Computed values

* the reaction HN(CH3)2* → N(CH3)2* + H* on Si-terminated C54-TiSi2(111): RPBE//rev-vdW-DF2 activation energy (Ea) relative to the adsorbed reactant state 1.08 eV, energy of the activated complex relative to the reactant in the gas phase 0.73 eV
* HCOOH* → HCO* + OH* on Rh(111) precovered with 6.0 Cl atoms/nm², 1.01 nm² cell: rev-vdW-DF2 (remark: this method missed its lab check on clean surfaces' barriers; the barrier may be too high, as the path starts above the reactants' lowest state) activation energy (Ea) relative to the adsorbed reactant state 1.14 eV, reverse reaction barrier with respect to separately adsorbed products 0.59 eV, energy of the activated complex relative to the reactant in the gas phase 0.45 eV, TS energy shift, covered minus clean surface, gas-referenced 0.66 eV
* MoO(OH)Cl2* → MoOCl2* + OH* on Si-terminated tetragonal MoSi2(112): RPBE//rev-vdW-DF2 activation energy (Ea) relative to the adsorbed reactant state 0.04 eV
* the reaction NbCl2* → NbCl* + Cl* on Si-terminated NbSi2(10-12): rev-vdW-DF2 (remark: this method missed its lab check; the surface itself rearranges; the saddle has no imaginary mode on a rigid slab) activation energy (Ea) relative to the adsorbed reactant state 0.34 eV
* the reaction CH3C(CH2)NC(CH3)NCCH2* → CH2C(CH2)NC(CH3)NCCH2* + H* on Ni-terminated δ-Ni2Si(100) (axes b < a < c): r²SCAN+rVV10//rev-vdW-DF2 (remark: the same calculation in rev-vdW-DF2 missed its lab check) activation energy (Ea) relative to the adsorbed reactant state 0.72 eV, energy of the activated complex relative to the reactant in the gas phase -3.32 eV
* the reaction HMe-amd* → Me-amd* + H* on Al-terminated θ-CuAl2(001), HMe-amd: N,N'-dimethylacetamidine, Me-amd: N,N'-dimethylacetamidinate: RPBE//rev-vdW-DF2 activation energy (Ea) relative to the adsorbed reactant state 0.77 eV, energy of the activated complex relative to the reactant in the gas phase -0.01 eV
* SiF* dissociation to F* and Si* on the Si-terminated (112) surface of tetragonal WSi2: RPBE//rev-vdW-DF2 (remark: the surface itself rearranges) activation energy (Ea) relative to the adsorbed reactant state 0.73 eV
* reaction Ru(Me-amd)2(CO)2* → Ru(Me-amd)(CO)2* + Me-amd* on Ru(10-11), Me-amd: N,N'-dimethylacetamidinate: optB88-vdW//rev-vdW-DF2 (remark: the same calculation in rev-vdW-DF2 missed its lab check; a lower path, on which other bonds change too, may exist) activation energy (Ea) relative to the adsorbed reactant state 0.23 eV, energy of the activated complex relative to the reactant in the gas phase -4.98 eV
* elementary step CH3CCHC(CH2)O* + * → CH3CCHCCH2* + O* on NiSi2(111) with Si termination: rev-vdW-DF2 (remark: this method missed its lab check; the barrier may be too low, as DFT didn't follow the whole path) activation energy (Ea) relative to the adsorbed reactant state 0.89 eV
* the reaction Ta(CH3)2* → Ta(CH2)(CH3)* + H* on Si-terminated TaSi2(10-12): r²SCAN+rVV10//rev-vdW-DF2 (remark: the same calculation in rev-vdW-DF2 missed its lab check; the barrier may be too low, as DFT didn't follow the whole path) activation energy (Ea) relative to the adsorbed reactant state 0.87 eV
* the reaction Co(CO)(NO)* → Co(NO)* + CO* on Co/Si-terminated CoSi(100): optB88-vdW//rev-vdW-DF2 (remark: the same calculation in rev-vdW-DF2 missed its lab check) activation energy (Ea) relative to the adsorbed reactant state 0.40 eV
* CCHCHCHC(ad) → CCHCHCC(ad) + H(ad) on Al/Ni-terminated NiAl(110) precovered with 8.5 × 10¹⁴ O atoms/cm², 0.94 nm² cell: rev-vdW-DF2 (remark: this method missed its lab check on clean surfaces' barriers; the layer rearranges into a higher form than its reference, and a lower one may exist; the surface itself rearranges) activation energy (Ea) relative to the adsorbed reactant state 2.50 eV, reverse reaction barrier with respect to separately adsorbed products 1.15 eV
* the reaction IrCl(CO)3* → IrCl(CO)2* + CO* on Ir(111): r²SCAN+rVV10//rev-vdW-DF2 (remark: the same calculation in rev-vdW-DF2 missed its lab check; it probably has a faster way to split) activation energy (Ea) relative to the adsorbed reactant state 0.02 eV, energy of the activated complex relative to the reactant in the gas phase -3.93 eV
* Al(CH3CH(CH2)CH3)2(Cp)* → Al(CH3CH(CH2)CH3)(Cp)* + CH3CH(CH2)CH3* on the Al/Co-terminated CoAl(110) surface: rev-vdW-DF2 (remark: this method missed its lab check) activation energy (Ea) relative to the adsorbed reactant state 0.36 eV, energy of the activated complex relative to the reactant in the gas phase -2.64 eV
* transformation of surface-bound Mo(NH3)Br4 into surface-bound Mo(HBr)(NH2)Br3 on the Mo/N-terminated (001) facet of β-phase Mo2N: optB88-vdW//rev-vdW-DF2 (remark: the same calculation in rev-vdW-DF2 missed its lab check) activation energy (Ea) relative to the adsorbed reactant state 1.46 eV
* the reaction H2* → 2 H* on Mo(110) precovered with 8.9 Cl per nm², 1.12 nm² cell: RPBE//rev-vdW-DF2 activation energy (Ea) relative to the adsorbed reactant state 0.83 eV, energy of the activated complex relative to the reactant in the gas phase 0.88 eV
* reaction AlH(N(CH3)2)2* → AlH(N(CH3)2)* + N(CH3)2* on Al-terminated γ-TiAl(110): RPBE//rev-vdW-DF2 activation energy (Ea) relative to the adsorbed reactant state 0.93 eV, energy of the activated complex relative to the reactant in the gas phase -0.70 eV
* elementary step Al(CH3)2* + * → Al(CH3)* + CH3* on Cu(111): r²SCAN+rVV10//rev-vdW-DF2 (remark: the same calculation in rev-vdW-DF2 missed its lab check) activation energy (Ea) relative to the adsorbed reactant state 0.47 eV
* Cl–H bond scission of HCl* to Cl* + H* over the Al termination of Al3Ta(110): optB88-vdW//rev-vdW-DF2 (remark: the same calculation in rev-vdW-DF2 missed its lab check) activation energy (Ea) relative to the adsorbed reactant state 0.18 eV, energy of the activated complex relative to the reactant in the gas phase -0.12 eV
* the reaction SiCl2OC(CH3)(CHC(CH3)(O))* → acac* + SiCl2* on Si-terminated CoSi2(111), acac: acetylacetonate: RPBE//rev-vdW-DF2 activation energy (Ea) relative to the adsorbed reactant state 0.23 eV
* SiHOC(CH3)(CHC(CH3)(O))* → SiOC(CH3)(CHC(CH3)(O))* + H* on the Ru/Si-terminated (110) surface of CsCl-type RuSi: r²SCAN+rVV10//rev-vdW-DF2 (remark: the same calculation in rev-vdW-DF2 missed its lab check) activation energy (Ea) relative to the adsorbed reactant state 0.87 eV
* the reaction SiIN(C(CH3)(NCH3))(CH3)* → Me-amd* + SiI* on Ni/Si-terminated NiSi(111), Me-amd: N,N'-dimethylacetamidinate: RPBE//rev-vdW-DF2 (remark: the surface itself rearranges; a lower path, on which other bonds change too, may exist) activation energy (Ea) relative to the adsorbed reactant state 0.57 eV
* the reaction CH3OH* → CH2OH* + H* on Si-terminated Mo3Si(110): optB88-vdW//rev-vdW-DF2 (remark: the same calculation in rev-vdW-DF2 missed its lab check; the barrier may be too low, as DFT didn't follow the whole path) activation energy (Ea) relative to the adsorbed reactant state 1.38 eV, energy of the activated complex relative to the reactant in the gas phase 0.60 eV
* splitting of surface-bound Ta(NH2)F into surface-bound TaF and NH2 on the nitrogen-terminated (10-11) face of the epsilon phase of TaN: optB88-vdW//rev-vdW-DF2 (remark: the same calculation in rev-vdW-DF2 missed its lab check) activation energy (Ea) relative to the adsorbed reactant state 0.66 eV
* surface reaction C2H4_ads → CH2CH_ads + H_ads on single-crystal Ni(111): optB88-vdW//rev-vdW-DF2 (remark: the same calculation in rev-vdW-DF2 missed its lab check) activation energy (Ea) relative to the adsorbed reactant state 0.66 eV, energy of the activated complex relative to the reactant in the gas phase -0.35 eV
* the reaction Ti(CH3CH(CH2)CH3)CpCl2* → TiCpCl2* + CH3CH(CH2)CH3* on Al-terminated Al3Ti(110): RPBE//rev-vdW-DF2 (remark: the saddle is mainly another motion than the bond's breaking) activation energy (Ea) relative to the adsorbed reactant state 0.59 eV